DFT results

Task: estimate the DFT-r2SCAN result for orthorhombic InZn2Au4 (Cmcm).
Answer: per-atom electron population of the occupied In(5p) states 2.5 and band center ε_5p − E_F of occupied In states -3.98 eV

Q: What does DFT-r2SCAN give for Cs2NaFe(CN)6 (P21/c)?
A: The nearest-neighbour C–N distance is 1.16 Å, the nearest-neighbour Fe–C distance is 1.91 Å, the nearest-neighbour Na–N distance is 2.46 Å and the nearest-neighbour Cs–N distance is 3.25 Å.

Task: estimate the r2SCAN+rVV10 result for Au3SnSb3 (P-1).
Answer: per-atom electron population of the occupied Sb(5s) states 1.8, band center ε_5s − E_F of occupied Sb states -9.28 eV, per-atom electron population of the occupied Sb(5p) states 3.3 and band center ε_5p − E_F of occupied Sb states -3.35 eV

Task: estimate the DFT-r2SCAN result for orthorhombic GaZnCo (Pmmm).
Answer: volume-normalised absorption cross-section of a small spherical particle in water over 400–700 nm 19 μm²/μm³ and volume-normalised absorption cross-section of a small spherical particle in water over 700–1350 nm 5.0 μm²/μm³

Q: What does DFT-r2SCAN give for orthorhombic Ga8Pd3Ca3 (Immm)?
A: The wavelength of the dip in R(λ) is 440 nm and the reflectivity at the dip wavelength is 54 %.

Q: What does DFT-r2SCAN give for Prussian blue analogue CsMnCrC6N6?
A: The average volume per atom is 21 A^3/atom.

Q: What does DFT-HSE06 give for orthorhombic Au5Pd6As (Immm)?
A: The bandgap calculated with spin–orbit coupling (SOC) is 0.00 eV.

Q: What does DFT-r2SCAN give for Ba5Rh2Zn5 (C2/m)?
A: The elastic modulus c11 is 39.9 GPa, the elastic modulus c12 is 23.8 GPa, the elastic modulus c13 is 10.9 GPa, the elastic modulus c22 is 42.8 GPa, the elastic modulus c23 is 15.9 GPa and the elastic modulus c33 is 42.7 GPa.

Q: What does DFT-r2SCAN give for tetragonal Ru3MnV4 (P4/mmm)?
A: The reflectivity at 450 nm is 58 %, the reflectivity at 550 nm is 57 %, the reflectivity at 633 nm is 58 % and the reflectivity at 650 nm is 58 %.

Q: What does r2SCAN shifted to the HSE06 gap give for monoclinic RuBa2TlO6 (C2/m)?
A: The refractive index extrapolated to infinite wavelength is 2.49, the high-frequency dielectric constant is 6.20, the real part of the complex refractive index at 589 nm is 2.77, the long-wavelength birefringence is 0.016, the Δn(589 nm) is 0.031 and the threshold energy for direct absorption of 1 per micrometer is 1.99 eV.

Task: estimate the DFT-r2SCAN result for orthorhombic MgSc3C4 (Immm).
Answer: electric field gradient (EFG) V_zz at magnesium nuclei 0.46 ×10²¹ V/m², η_Q(Mg) 0.04, magnitude of the Mg quadrupole coupling constant 2.19 MHz, highest-frequency Mg NQR line 0.657 MHz, electric field gradient (EFG) V_zz at carbon nuclei -1.67 ×10²¹ V/m² and η_Q(C) 0.36

Q: What does DFT-r2SCAN give for tetragonal InAg2Sc2 (P4/mbm)?
A: The CIELAB lightness L* is 79, the CIE 1976 a* coordinate is -4, the CIE 1976 b* coordinate is 6 and the CIELAB chroma C* is 8.

Task: estimate the DFT-r2SCAN result for rhombohedral AgCu2PtSc4 (R-3m).
Answer: width of the hyperbolic region 0.00 eV and ⟨ε_2^inter⟩ (800–2500 nm) 27

Q: What does r2SCAN shifted to the HSE06 gap give for rhombohedral YCaPS (R3m)?
A: The refractive index extrapolated to infinite wavelength is 2.73, the high-frequency dielectric constant is 7.47, the real part of the complex refractive index at 589 nm is 3.35, the long-wavelength birefringence is 0.113, the Δn(589 nm) is 0.373 and the threshold energy for direct absorption of 1 per micrometer is 1.98 eV.

Task: estimate the r2SCAN+rVV10 result for C17H16O4S (Cc).
Answer: per-atom electron population of the occupied C(2p) states 2.7, occupied C 2p band centre relative to the VBM -5.36 eV, per-atom electron population of the occupied H(1s) states 0.7, occupied H 1s band centre relative to the VBM -6.14 eV, per-atom electron population of the occupied O(2p) states 4.4 and occupied O 2p band centre relative to the VBM -4.88 eV

Q: What does r2SCAN+rVV10 give for rhombohedral NbTi3S8 (R-3m)?
A: The nearest-neighbour Ti–S distance is 2.42 Å and the nearest-neighbour Nb–S distance is 2.46 Å.